La2Ag4LiMg (P4/mmm) | PBE | near-Fermi-level density of states (DOS, window half-width ≈ 0.2 eV): 0.797 states/eV per atom
In5N2As3 (R3m), +1.6% uniaxial strain along [0001], other dimensions held | LDA | near-Fermi-level density of states (DOS, window half-width ≈ 0.2 eV): 0.162 states/eV per atom
rock-salt titanium nitride (Fm-3m), +1% uniaxial strain along [001] | PBEsol | near-Fermi-level density of states (DOS, window half-width ≈ 0.2 eV): 0.407 states/eV per atom | average Fermi velocity: 7.251 10⁵ m/s | strain energy Es: 1.545 meV atom⁻¹ | uniaxial normal stress (compression negative): 5.585 GPa
TaNbN (P4/nmm) | r2SCAN | near-Fermi-level density of states (DOS, window half-width ≈ 0.2 eV): 0.546 states/eV per atom
SnGePb6 (P-42m) | PBEsol | near-Fermi-level density of states (DOS, window half-width ≈ 0.2 eV): 0.247 states/eV per atom
rock-salt LaSb (Fm-3m) | PBE+D4 | near-Fermi-level density of states (DOS, window half-width ≈ 0.2 eV): 0.153 states/eV per atom | average Fermi velocity: 6.081 10⁵ m/s | arithmetic mean of the Voigt and Reuss shear moduli: 32.11 GPa | Hill-averaged Young's modulus: 81.15 GPa | C11: 146.9 GPa | C12: 12.39 GPa
NbRuCuAl (Pmmm), +0.8% biaxial strain in the (001) plane | PBEsol | near-Fermi-level density of states (DOS, window half-width ≈ 0.2 eV): 0.522 states/eV per atom | average Fermi velocity: 5.008 10⁵ m/s | strain energy Es: 1.885 meV atom⁻¹
Pb3C2Ge (P3m1), +4.5% uniaxial strain along [0001] | PBE | near-Fermi-level density of states (DOS, window half-width ≈ 0.2 eV): 0.315 states/eV per atom | strain energy Es: 9.795 meV atom⁻¹ | uniaxial normal stress (compression negative): 2.505 GPa